Calculated properties

Ga2Al3InN6 (space group P1) by GW (G0W0 from HSE06) -> strong-absorption onset (α = 10 μm⁻¹) 4.858 eV, R(589 nm) 13.26 %, refractive index at 589 nm 2.145, imaginary refractive index (589 nm) 0.000, refractive index at 193 nm 2.623, imaginary refractive index (193 nm) 0.426